Computed values

the reaction Ru(acac)2* → Ru(acac)* + acac* on Al-terminated RuAl(100) precovered with 7.4 Al per nm², 1.61 nm² cell, acac: acetylacetonate
functional: r²SCAN+rVV10//rev-vdW-DF2
remark: this method puts whole depositions too far uphill; the surface itself rearranges
reaction energy (each species adsorbed separately): -0.99 eV

α-Al2O3 [R-3c], C on O's site, net spin 1 μB at charge +1 and 2 μB at charge 0
functional: r2SCAN meta-GGA
remark: one charge is never the lowest (negative U); a lower electronic state was found; such energies were too low in their lab check
vertical emission energy if radiative (electron capture at charge +1): 0.51 eV
vertical photoionization energy (electron release from charge 0): 6.77 eV
vertical emission energy if radiative (hole capture at charge 0): 0.38 eV
vertical photoionization energy (hole release from charge +1): 6.65 eV